formula, system, functional, remark, "IR intensity increase ΔI per cell, as one line of the same peak height [km/mol]"
pristine Si(001)(2×1), "gain peak (mostly the antisymmetric B-H stretch of BH2 bonded to Ge) in the infrared difference spectrum (after less before, reacting groups only, field normal to the surface, 20 cm-1 line width) of the step BH3(g) → BH2* + H* (at neighbouring atoms of two dimers in one row (bare Si and bare Ge)), cell area 2.4 nm²", r2SCAN+rVV10, "not checked against measurements; this method's intensities are noisy on Si and Ge, and weak ones by twofold or more; the product may have lower forms", 3.5
amorphous SiO2 with a surface OH density of 4.1 nm⁻², "gain peak (mostly the antisymmetric C-H stretch of CH3 bonded to C) in the infrared difference spectrum (after less before, reacting groups only, field normal to the surface, 20 cm-1 line width) of the step O-H* + Hf(NEtMe)4 → O-Hf(NEtMe)3* + HNEtMe, cell area 1.5 nm²", r2SCAN+rVV10, "not checked against measurements; one small patch, and a learned potential made the glass; the product may have lower forms", 27